First-principles data

PBEsol run on Zn2Pb2AsP2Sb in C2 finished: lowest optical phonon at the zone centre (negative if imaginary) = 46.07 cm⁻¹